Simulation summary

Crystal, Symmetry, System, Functional, Remark, Specific surface energy [J m-2]
Rb2Te5 (rubidium telluride), No. 12, "(110) facet, film thickness 20.2 Å", DFT-PBEsol, -, 0.1
Fe5Co4Ni, P4/m, "(110) surface, 8.8 Å film", DFT (r2SCAN), -, 2.9
intermetallic LaPdCuSn2(010) slab, No. 11, film thickness 6.7 Å, hybrid DFT (HSE06), doubtful: it includes the strain energy of another functional's geometry, 1.1
MgIr4, I4/m, "(110) surface, 12.9 Å film", PET-MAD-S 1.6 (machine-learned potential), -, 3.0